[LAK on r²SCAN geometries] amorphous InGaZnO4 of low density (5.24 g/cm³), O atom (bonded to 3 Ga; 2.33 Å from the defect) at interstitial H (charge +1; as a hydroxyl; nearest metals Ga at 2.4 Å, Ga at 2.5 Å, Ga at 2.5 Å, Ga at 2.6 Å and Zn at 2.8 Å) (remark: such values missed their lab check; a learned potential made the glass): ¹⁷O quadrupole coupling C_Q (eQV_zz/h) = 5.82 MHz